First-principles data

According to G₀W₀@r2SCAN (with r2SCAN's spin-orbit coupling added), ordered Ge0.75Si0.25O2 (Immm, No. 71) has a calculated min. direct gap (G0W0, incl. SOC) of 5.31 eV and a lowest direct bandgap relative to the fundamental bandgap (one-shot GW with spin-orbit interaction) of 0.00 eV.
At the PBEsol, with HSE06's band energies level, zinc blende BSb (carriers: electrons) shows a μ_n from full matrix elements, maximum over axes of 450 cm²/Vs, a μ(m*_DOS/m_0)^(3/2) for electrons of 870 cm²/Vs, a τ_m (electrons) of 85 fs, an absolute value of the Seebeck coefficient S at n = 10¹⁸ cm⁻³ (n-type, same model) of 470 μV/K, a share of electron resistivity from LA and TA phonon scattering (nearest 5%) of 90 % and a conduction-band density-of-states mass from the HSE06 band structure of 1.55 m_0.
At the r2SCAN+rVV10 level, Mg2ScS3 (P-3m1, No. 164) shows a smallest principal plasma frequency ħω_p of 1.19 eV, an intermediate principal plasma energy normalized to the largest of 1, a total solar absorptance of a smooth, flat surface of 69 %, a visible light transmittance of a film 10 nm thick of 89 %, a plasmonic figure of merit −ε′/ε″ at 1550 nm of 4.67 and a reflectance at 1550 nm of 67 %.
At the r2SCAN meta-GGA level, LaNF (C2/m, No. 12) shows an atomic volume of 15.2 Å^3/atom.
At the r2SCAN+rVV10 level, a (1-10)-oriented ordered CsRbTe1.5S1.5 surface (P1, No. 1) shows a γ_surf of 0.27 J/m2.
According to r2SCAN meta-GGA, Sc3VO (P4/mmm, No. 123) has a maximum atomic magnetic moment μ_max of 2.99 μB, a volume magnetization μ_0M of 0.00 T, an unsigned degree of spin polarisation at E_F of 0.00 % and an energy advantage of parallel spin alignment over the best alternative arrangement of -189 meV per magnetic atom.
According to r2SCAN's bands fitted to HSE06's (with spin-orbit coupling), ZnTeO4 (P2/c, No. 13) has an E_CBM − E_VBM of the bands used (HSE06+SOC) of 2.72 eV.
According to r2SCAN meta-GGA, LaIr3O6 (C2/m, No. 12) has a ρ of 9.84 g cm⁻³ and a cohesive energy of 5.63 eV/atom.
At the HSE06 hybrid DFT level, LaCuTeSe (P21/c, No. 14) shows a calculated smallest direct gap of 1.02 eV.
According to r2SCAN+U, CuNi4O5 (P-1) has a net magnetization of 0.00 μ_B/atom.
According to DD-r2SCANH with spin-orbit coupling, Ca2Sn3O8 (R-3m) has a difference between the lowest direct and fundamental band gaps (E_dir − E_g) in DD-r2SCANH of 0.11 eV.
At the HSE06 hybrid DFT level, Ga2Ge2S7 (Imm2, No. 44) shows a calculated band gap of 2.36 eV.
According to r2SCAN meta-GGA, ZnGaAsS (Pmm2, No. 25) has a ρ of 4.71 g cm⁻³, a signed distance to the hull of all other phases (positive above) of 109 meV atom⁻¹ and a cohesive energy of 3.14 eV/atom.
According to r2SCAN meta-GGA, CuSiP2 (I-42d) has an E_f of -0.17 eV/atom.
At the r2SCAN+rVV10 level, BiTiSbO6 (P312, No. 149) shows a net magnetization of 0.00 μ_B/atom.
According to HSEsol, LiMgBS3 (Cc, No. 9) (remark: without LO-TO splitting) has a highest Γ-point phonon frequency of 896 cm^-1.
According to r2SCAN meta-GGA, a (110)-oriented Tc5BeSi2 surface (I4/mcm, No. 140) has a γ_surf of 2.55 J/m2.
According to r2SCAN+rVV10, CsInBiSb3 (Pnma) has a compression modulus of 23 GPa.
At the r2SCAN meta-GGA level, RuBe2 (P-62m) shows a calculated band gap of 0.00 eV. In experiments on RuBe2 (phase not stated), the band gap is 0 eV (a metal, no gap).
At the r2SCANh level, ZnAlON (P41212, No. 92) (remark: without LO-TO splitting) shows a highest Γ-point phonon frequency of 713 cm^-1.
At the HSE06 hybrid DFT level, BaSr2Ge3O9 (P-1, No. 2) shows an E_f of -2.39 eV/atom.
According to r2SCAN meta-GGA, CaB3C3 (R32, No. 155) has a ρ of 2.16 g cm⁻³, a signed distance to the hull of all other phases (positive above) of 159 meV atom⁻¹, a cohesive energy of 6.42 eV/atom and a DOS at E_F of 0.27 per eV per atom.
At the HSE06 hybrid DFT level, Be2SnGeP4 (P-4m2) shows a calculated smallest direct gap of 1.71 eV.
At the r2SCAN, from the optical spectrum level, La3Al4O7 (I4/mmm) shows a Drude plasma frequency of 3.26 eV.
At the HSE06 hybrid DFT level, NaZnSnSb (P212121, No. 19) shows a calculated band gap of 0.56 eV.
At the r2SCAN meta-GGA level, Zr5Pt2Pb (Cmcm, No. 63) shows a ρ of 10.32 g cm⁻³, a cohesive energy of 5.99 eV/atom and a DOS at E_F of 0.752 per eV per atom.
According to r2SCAN meta-GGA, GeC3Cl (P-3m1, No. 164) has an E_f of -0.25 eV/atom.
According to r2SCAN meta-GGA, BaGe2As2 (P42mc, No. 105) has an E_f of -0.62 eV/atom.
At the r2SCAN meta-GGA level, Tl2Si2O5 (Fm-3, No. 202) shows an atomic volume of 20.6 Å^3/atom.
At the HSE06 hybrid DFT level, RaSrCu4O8 (Pmmm, No. 47) shows a net magnetization of 0.00 μ_B/atom.
At the HSE06 hybrid DFT level, Ca3YAlGeTe2O14 (C2/m, No. 12) shows an E_f of -2.31 eV/atom.
At the phonons alone in PBEsol, at 300 K level, Zr3BeB5 (P-62m, No. 189) shows an electron mean free path at room temperature of 19.9 nm.